interstitial O at the coincidence interface of CoAl(110) with Si-terminated 3C-SiC(111), one solute atom per 0.90 nm², matched at 8:11 surface cells, rotated by 12.4°, SiC strained by 3.1% and -3.3% by DFT-r2SCAN (remark: this method missed its lab check; an idealized interface, with no sites tried inside the SiC; may not be fully relaxed; the host has moments that may be an artifact; the interface was relaxed in a higher electronic state) => Rice-Wang strengthening energy per solute atom (positive = strengthening, negative = embrittling), solute remaining on the CoAl surface 0.58 eV, areal change in work of separation caused by the solute (negative if embrittling), solute on the CoAl fracture surface 0.10 J m-2